Computed values

PBEsol gives CdCN2 (R-3m) a lowest zone-center optical phonon frequency (negative if imaginary) of 192.9 cm^-1, a mean high-frequency relative permittivity of 4.564, an isotropically averaged refractive index n(λ → ∞) of 2.136 and an optical anisotropy Δn (ne − no) of 0.735.

PBEsol predicts that CuPt4 (I4/m) (biaxially strained by +0.8% in the (001) plane) has a lowest zone-center optical phonon frequency (negative if imaginary) of 101.2 cm^-1.

r2SCAN+D4 gives burnt lime (CaO) (P63/mmc) a lowest zone-center optical phonon frequency (negative if imaginary) of 186.1 cm^-1, a mean high-frequency relative permittivity of 3.595, an isotropically averaged refractive index n(λ → ∞) of 1.896 and an optical anisotropy Δn (ne − no) of 0.035. In the lab, CaO (Fm-3m) shows an electronic permittivity of 3.28 (square of refractive index, labelled sodium D line). In the lab, CaO (lime, Fm-3m) shows a refractive index of 1.84 (average index).

PBEsol gives Sr3Ca3Pt3Ag2Au (C2) (biaxially strained by +2.4% in the (100) plane) a lowest zone-center optical phonon frequency (negative if imaginary) of 48.52 cm^-1.

PET-OMat-S (machine-learned potential) gives CuHg2GaTe4 (I-42m) a lowest zone-center optical phonon frequency (negative if imaginary) of 30.16 cm^-1, a lattice thermal conductivity at 300 K, averaged over x, y and z of 1.409 W/m-K, an in-plane (⊥ c) lattice thermal conductivity at 300 K of 1.571 W/m-K, a lattice thermal conductivity κL along c at 300 K of 1.087 W/m-K and a lattice thermal conductivity (κxx + κyy + κzz)/3 at 300 K with one isotope per element of 1.417 W/m-K.

PET-OMAD-S (machine-learned potential) predicts that Y3Mg2In (P4/mmm) has a lowest zone-center optical phonon frequency (negative if imaginary) of 79.11 cm^-1.

PBEsol predicts that Zr3PdPt2Zn3In3 (Imm2) (at 10 GPa) has a lowest zone-center optical phonon frequency (negative if imaginary) of 37.20 cm^-1.

r2SCAN predicts that Nb2CrMn (Fm-3m) ([001] axis strained uniaxially by +1%) has a lowest zone-center optical phonon frequency (negative if imaginary) of 227.6 cm^-1.